DFT results

Task: estimate the r2SCAN+SOC result for MnBiSbO₆ (P312) (remark: doubtful: the cell and its end members may not have kept one structure).
Answer: mixing energy relative to MnSb₂O₆ and MnBi₂O₆ in the P-31m structure 18.59 meV per atom